Calculated properties

We ran HSE06 on r²SCAN+rVV10 geometries on an isolated slab with 6 metal-atom layers built from bulk P21/c HfO2 in the (100) orientation (with 1 HCl taken up on each face per 27 Å² cell) (remark: not checked against measurements; sensitive to the arrangement of H; the k-mesh can miss a band edge) and found that its ionization energy averaged over both surfaces is 9.02 eV, its Eea averaged over the two sides is 3.75 eV and its computed band gap (counting any surface states) is 5.3 eV. We ran HSE06 ΔSCF on r²SCAN+rVV10 geometries on a surface N atom (bonded to H and Si, and to Hf of the adsorbate; accepting an H bond from N; 0.1 Å above the adsorbate-free surface's top heavy atom) beside the adsorbed product of the step N-H* + Hf(NEt2)4 → N-Hf(NEt2)3* + HNEt2 on β-Si3N4(0001) with 6.0 NH2 and 6.0 NH per nm² (coverage 0.67 per nm²) (remark: its lab check passed, but had no case like this; the product may have lower forms) and found that its N 1s XPS binding energy referred to the vacuum level of the surface before adsorption and calibrated to a single measured peak is 400.40 eV and its EB(N 1s) − EB(substrate N 1s) is -0.04 eV. When the reaction Si3H8* → SiH3SiH2* + SiH3* on Si-terminated tetragonal MoSi2(112) precovered with 12.1 O per nm² (1.24 nm² cell) is calculated with rev-vdW-DF2 (remark: not checked against measurements; the surface itself rearranges; the layer has a lower arrangement that the search missed; may include a further rebuilding of the surface), the surface reaction energy ΔE, each adsorbate in its own cell is 0.06 eV. When rock-salt yttrium monoarsenide in Fm-3m (r2SCAN structure) is calculated with HSE06 + Boltzmann transport with a constant relaxation time (remark: the same calculation in r2SCAN missed its lab check on Hall coefficients for a constant mean free path; the mean Hall coefficient's sign depends on the scattering that is assumed), the ordinary Hall coefficient for ωcτ ≪ 1 at 295 K (RH < 0 for electrons) is -15.2 ×10⁻¹⁰ m³/C. When w-GaN:(Zn,O) with Zn substituting 4.17% of cations and O substituting 4.17% of anions (stress-free, one quasi-random Ga46Zn2N46O2 cell) is calculated with r²SCAN+rVV10, the ECN of O is 3.8 and the mean O bond length is 1.996 Å. When the gas-phase dissociation c-C4H2F4 → C4HF4 (SMILES FC1(F)[C]=CC1(F)F) + H (parent molecule: 3,3,4,4-tetrafluorocyclobutene) is calculated with PBE0-D3(BJ)//ωB97X-D3(BJ) (remark: not checked against measurements), the bond dissociation energy D_0 is 4.84 eV. When atomic B on the Ni/Si-terminated NiSi(111) surface (axes b < a < c, 1.3 B atoms/nm², most stable site) is calculated with RPBE on rescaled rev-vdW-DF2 geometries (remark: the same calculation in rev-vdW-DF2 missed its lab check on pure metals), the energy of adsorption per boron atom from BH3 gas with 3/2 H2 gas given off (negative for an exothermic process) is -0.80 eV. When the aqueous cleavage of the Si-N bond of Si(NH2)2F-NHSiH3 (a cluster model of silicon nitride) by NH2OH (by its O) (3 further explicit waters, etchant at 1 mol/L, an alternative to the lowest path found, associative path) is calculated with PBE0-D3(BJ)/SMD//B3LYP-D4 (remark: this method missed its lab check; ωB97M-V's Si-N barriers are far below those from measured etch rates), the ΔG‡ at 25 °C (maximum rise in G from the reactants or any prior minimum) is 60.8 kJ/mol.